compound  system  theory  remark  quadrupole coupling C_Q of ¹⁷O [MHz]
amorphous InGaZnO4 of low density (5.24 g/cm³)  O atom (bonded to 1 In, 2 Ga and 1 Zn at 1.93 to 2.19 Å), defect-free, quenched sample 1  HSE06 on r2SCAN geometries  such values missed their lab check; a learned potential made the glass  -1.83